With PET-OMAD-S (machine-learned potential), we obtain for In2AuAg5 [I4/mmm] a compression modulus of 97 GPa. Calculations on zinc-blende gallium nitride [F-43m] with PBEsol yield a compression modulus of 188 GPa. Experiment gives GaN (wurtzite, P63mc) a bulk modulus of 187 GPa (bulk material, high-pressure X-ray diffraction). Calculations on HgLi2GeS2Te2 [C2] with MACE-MPA-0 (machine-learned potential) yield a compression modulus of 24 GPa. Calculations on YMgNS [P4/mmm] with PET-OMat-S+D3(BJ) (machine-learned potential) yield a compression modulus of 109 GPa. Calculations on Ca2BaC3N6 [C2/m] with PBEsol yield a compression modulus of 66 GPa. With PBEsol, we obtain for PdTaGeSi [Pmn21] a compression modulus of 163 GPa. Calculations on NiCuSi4 [R-3m] with HSE06 yield a compression modulus of 135 GPa. With PBEsol, we obtain for ScYLa2 [Pmmm] (remark: doubtful: it relaxed to a cell whose proportions differ from the given one's by over 8%) a compression modulus of 37 GPa. Calculations on Ga6AlN7 [R3m] with PBEsol yield a compression modulus of 190 GPa. With PET-OMat-S (machine-learned potential), we obtain for Sn3As2S6 [P-3] a compression modulus of 34 GPa. With PET-OMat-S (machine-learned potential), we obtain for WFeMo8 [P-1] (remark: not the ground state) a compression modulus of 229 GPa. With PBEsol, we obtain for CdCa2O3 [Immm] a compression modulus of 123 GPa. Calculations on Al4NP2Sb [P-4m2] with SevenNet-l3i5 (machine-learned potential) yield a compression modulus of 78 GPa. Calculations on SnSiO4 [P2/c] with PET-OMAD-S (machine-learned potential) yield a compression modulus of 231 GPa. With PBEsol, we obtain for SrGeTe2 [R-3m] a compression modulus of 44 GPa. Calculations on Ca2Zn2SiAs [P-6m2] with PET-OMAD-S (machine-learned potential) yield a compression modulus of 54 GPa. Calculations on AlCdNiZr [P-6m2] with SevenNet-0 (machine-learned potential) yield a compression modulus of 97 GPa. Calculations on AgZnZrHf [P4mm] with PBEsol yield a compression modulus of 119 GPa. With PET-OMAD-S (machine-learned potential), we obtain for In2Al3AsSb4 [R3m] a compression modulus of 48 GPa. Calculations on Ti3ReAu2 [P4/mmm] with PBEsol yield a compression modulus of 178 GPa. With PBEsol, we obtain for Pt3Hg2 [P-3m1] a compression modulus of 191 GPa. With PBEsol, we obtain for CdNa2GeS4 [I-42m] a compression modulus of 33 GPa. With HSE06+D3(BJ), we obtain for In6Te5S [Cm] a compression modulus of 28 GPa. Calculations on Y2GaGe [Amm2] with PBEsol yield a compression modulus of 81 GPa.